Computed values

| crystal | symmetry | functional | bulk elastic modulus [GPa] |
|---|---|---|---|
| Fe4 Ge7 Hf4 | I4/mmm | r²SCAN | 140 |